Computed values

formula & system & method & remark & Co 2p3/2 BE shift from the substrate signal [eV] & Co 2p3/2 initial-state shift vs. the substrate line [eV] & final-state component of the Co 2p3/2 CLS (referenced to the substrate line) [eV] \\
\hline
clean (0001) surface of cobalt & surface Co atom (bonded to H and 9 Co, and to Si of the adsorbate; 0.1 Å above the adsorbate-free surface's top heavy atom; one of 2 alike) beside the adsorbed product of the step SiH3(NiPr2) → SiH3* + NiPr2*, adsorbed at an areal density of 1.19/nm² & r²SCAN ΔSCF on r²SCAN+rVV10 geometries & its lab check passed, but had no case like this; the product may have lower forms; about the mean of a spin-split line & -0.02 & -0.17 & 0.15 \\